Simulation summary

r2SCAN+D3(BJ) gives Cr3Si-type Mo₃Sn ((001) biaxial strain, ε = -1%) a volume of 16.1 Å3/atom.